Computed values

Calculations on O vacancy in Y2(CO3)3 (I213) with HSE yield a (-/2-) defect level above the top of the valence band of 6.99 eV and a (-/2-) defect level below the bottom of the conduction band of 0.74 eV.
Calculations on a disordered solid solution of SnS₁₋ₓSeₓ (x = 0.625) (Pnma, #62) with r2SCAN+rVV10 yield an average Sn–S nearest-neighbor distance of 2.65 Å and an average Sn–Se nearest-neighbor distance of 2.76 Å.
Calculations on an interstitial silver atom (Agᵢ) in aluminum nitride with r2SCAN with HSE06 band edges yield an unpaired electron number in the q = +3 state of 0.00, an unpaired electron number in the q = +2 state of 1, an unpaired electron number in the q = +1 state of 0.00, an unpaired electron number in the q = 0 state of 1 and an unpaired electron number in the q = -1 state of 0.00.
With r2SCAN+rVV10 with HSE06 band edges, we obtain for a tellurium vacancy (V_{Te}) in Cu₂HgSiTe₂Se₂ (C2, #5) a (0/-) defect level above the top of the valence band of 0.50 eV and a (0/-) defect level below the bottom of the conduction band of 0.34 eV.
Calculations on a chromium-for-magnesium substitution (Cr_{Mg}) in ordered Mg₀.₅Cd₀.₅Te (R3m, #160) with r2SCAN+rVV10 with HSE06 band edges yield a (+/0) defect level above the top of the valence band of 0.51 eV, a (+/0) defect level below the bottom of the conduction band of 1.71 eV, a (0/-) defect level above the top of the valence band of 1.59 eV and a (0/-) defect level below the bottom of the conduction band of 0.63 eV.
Calculations on AgMg₂AlSe₄ (I-42m, #121) with r2SCAN+rVV10 yield a nearest-neighbour Al–Se distance of 2.39 Å, a nearest-neighbour Mg–Se distance of 2.56 Å and a nearest-neighbour Ag–Se distance of 2.66 Å.
Calculations on the (01-1) surface of KC6O3NH2Cl2 (P-1) (ending in half a plane of Cl over H, from the bulk band edges) with r2SCAN+rVV10 yield a conduction band minimum below the vacuum level of 3.68 eV.
Calculations on a nitrogen-for-oxygen substitution (N_{O}) in BaAu₂O₄ (I4₁/a, #88) with r2SCAN with HSE06 band edges yield a (+/0) defect level above the top of the valence band of 0.48 eV, a (+/0) defect level below the bottom of the conduction band of 2.62 eV, a (0/-) defect level above the top of the valence band of 2.44 eV and a (0/-) defect level below the bottom of the conduction band of 0.66 eV.